According to RPBE+D4+SOC, Hg2Cd4Se3Te3 in P3m1 has a calculated band gap Eg of 0.00 eV.
According to PBE, Ni2MnGa in Fm-3m (biaxially strained by +1% in the (001) plane) has a density of 8.199 g/cm^3, a ⟨dNN⟩ of 2.516 Å, a shortest bond length from Ga to its first coordination sphere of 2.516 Å, a maximum first-shell bond length around gallium of 2.516 Å and a perpendicular strain ε⊥ along the (001) normal of -1.908 %. In the lab, unstrained Ni2MnGa (L2_1, Fm-3m) shows a density of 8.14 g/cm³ (powder, X-ray density from cell with a = 5.823 A, X-ray diffraction).
According to r2SCAN, FePt3 in P4/mmm (at 1.5 GPa) has an electronic density of states near the Fermi level (within about 0.4 eV) of 0.702 states/eV per atom and a largest single-site spin moment (m_max) of 3.526 μ_B. Experiment gives FePt3 (Pm-3m) at ambient pressure an ordered moment of 3.3 μB (for Fe).
At the PBEsol level, BaPbHfZrO6 in Pmmm (remark: doubtful) shows a directional harmonic mean hole mass ⟨1/mh*⟩⁻¹ of 1.633 m₀.
At the PBE level, LiBiTi2O6 in R3 (biaxially strained by -2% in the (0001) plane) (remark: doubtful) shows a directional harmonic mean hole mass ⟨1/mh*⟩⁻¹ of 1.954 m₀.
According to non-SCC DFTB+LJ (tight binding), boron nitride in P6_3/mmc (biaxially strained by -0.5% in the (0001) plane) (remark: doubtful) has a directional harmonic mean hole mass ⟨1/mh*⟩⁻¹ of 0.947 m₀.
According to r2SCAN, YAlN2 in P4/mmm has a lowest q = 0 optical phonon frequency ν_opt (minus sign if imaginary) of -324.9 cm^-1.
At the PBE level, Be3ZnO4 in Amm2 shows a cell parameter a of 2.797 Å, a lattice parameter b of 6.785 Å, a unit-cell edge length c of 7.260 Å, a density of 3.770 g/cm^3 and a ⟨dNN⟩ of 1.668 Å.
According to PBE, Sn3SiO8 in Cmmm (remark: doubtful) has a low-frequency dielectric constant of 14.1.
According to PET-OMat-S (machine-learned potential), CaMgAsCl in Pmm2 has a ΔEf of -1.31 eV per atom.
At the PBEsol level, Mg2ZrGeO6 in Pmm2 shows a cell volume per atom of 12.7 Å³/atom.
According to EAM (force field), PtCu3 in Pm-3m has a longitudinal wave velocity of the polycrystalline aggregate of 4.134 km/s, a transverse wave speed cT in a polycrystalline solid of 1.952 km/s and a θD from elastic constants of 287.2 K.